DFT results

[r2SCAN-L] Ti2CoNi2Si4 (P-3m1), neutral Si-on-Ni antisite, 36-atom cell, from the pure elements (remark: doubtful: it includes the strain energy of another functional's geometry): ΔEf = 2.00 eV